Compound; Symmetry; System; Method; Remark; Result
Sc6Ru5Ge; Immm; neutral Ge-on-Ru antisite (site 3 of 3), 24-atom cell; DFT (r2SCAN); -; max. displacement of host atoms 0.150 Å
Ga2 Gd1; No. 191; -; DFT (r2SCAN); -; magnetization M 2.4 μ_B/atom
Ag2 Ba5 Sn1; No. 69; neutral Sn vacancy (VSn), 32-atom supercell, elemental reference states; PET-OMAD-S (machine-learned potential); -; defect formation energy 2.1 eV
C3 Ti2 Zr2 (010); No. 12; slab thickness = 8.1 Å; DFT (r2SCAN); -; work function 3.1 eV
kesterite Cu2ZnGeTe4; -; -; AM05; -; "computed maximum bandgap in the neighbourhood of the Fermi energy 0.289 eV; computed electronic gap between occupied and empty levels 0.000 eV"
Fe1 K2 Na1 O3; No. 67; -; hybrid DFT (HSE06); -; "lattice constant a 6.218 Å; unit-cell parameter b 11.03 Å; c lattice constant 6.671 Å"
Cu2 S4 V1; No. 111; -; rev-vdW-DF2; -; atomic volume 20 Å^3/atom
Ni3 W1 (100); No. 139; slab thickness = 8.9 Å; optB86b-vdW; -; DOS within ~0.2 eV of EF 0.855 states/eV per atom
Ir1 Rh1 Si2 Zn4 (11-20); No. 187; slab thickness = 10.1 Å; DFT-PBEsol; doubtful: the cell's symmetry or starting geometry may have kept it from a lower structure; work function 4.9 eV
F7 K3 Zn2; No. 139; substitutional Sr impurity at the K site (SrK) (12-fold site), 1 out of 6; OFR2; doubtful: it includes the strain energy of another functional's geometry; substitutional energy -0.1 eV
LaZnSi; P63/mmc; In substituting for Zn, 1 in 12; AM05; -; DOS within ~0.4 eV of EF 0.588 states/eV per atom
Fe2P2O7; C2/m; -; DFT (r2SCAN); -; maximum local spin moment 3.587 Bohr magnetons
Ge1 O3 Zn1; No. 62; substitutional Pd impurity at the Ge site (PdGe), 1 out of 8; TM; doubtful: it includes the strain energy of another functional's geometry; substitutional energy 4.2 eV
Cs2 Cu2 Te4 Zr1; No. 21; substitutional Hf impurity at the Zr site (HfZr), 1 out of 4; r²SCAN+SOC; doubtful: it includes the strain energy of another functional's geometry; substitutional energy 0.2 eV
As1 Ca1 Pt1; No. 187; neutral Pt-on-As antisite (PtAs), 24-atom supercell; DFT-PBEsol; -; DOS within ~0.4 eV of EF 0.504 states/eV per atom
In4 Pd11 Si1; No. 5; large pair separation; hybrid DFT (HSE06); -; DOS within ~0.4 eV of EF 0.278 states/eV per atom